First-principles data

Compound; Space group; Functional; Electron effective mass [electron masses]
AgBiOS; P4/nmm; r2SCAN; 0.29
Sr2AuP; Fm-3m; r2SCAN+rVV10; 0.18
Li2ScNpF8; C2; r2SCAN; 14.00
Ac2SeF4; R-3m; r2SCAN; 0.60
Nb2Te4O13; P-1; r2SCAN; 3.00
Sr5Sb3F; I4/mcm; r2SCAN+rVV10; 0.53
RbCd4AsP2; R-3m; r2SCAN+rVV10; 0.06
RaNi2S4; P21/m; r2SCAN; 1.40